Simulation summary

Within r²SCAN+rVV10, half-Heusler LiMgBi is found to have a theoretical hydrostatic band-gap deformation potential (∂E_g/∂ ln V) of -4.53 eV, a pressure coefficient of the energy gap (dE_g/dp) of 127.1 meV per GPa and a theoretical direct-gap volume deformation potential a_V of -4.53 eV.
Within DFT-r2SCAN, Ag3VO4 (silver orthovanadate) (P21212) is found to have a theoretical hydrostatic band-gap deformation potential (∂E_g/∂ ln V) of -1.64 eV, a pressure coefficient of the energy gap (dE_g/dp) of 22.7 meV per GPa and a theoretical direct-gap volume deformation potential a_V of -1.69 eV.
4H-AlN (P63mc) was studied in DFT-r2SCAN, where its theoretical hydrostatic band-gap deformation potential (∂E_g/∂ ln V) equals -1.53 eV, its pressure coefficient of the energy gap (dE_g/dp) equals 7.3 meV per GPa and its theoretical direct-gap volume deformation potential a_V equals -9.15 eV.
GeI2 (germanium diiodide) (Fd-3m) was studied in DFT-r2SCAN, where its theoretical hydrostatic band-gap deformation potential (∂E_g/∂ ln V) equals 0.10 eV, its pressure coefficient of the energy gap (dE_g/dp) equals -6.7 meV per GPa and its theoretical direct-gap volume deformation potential a_V equals 0.27 eV.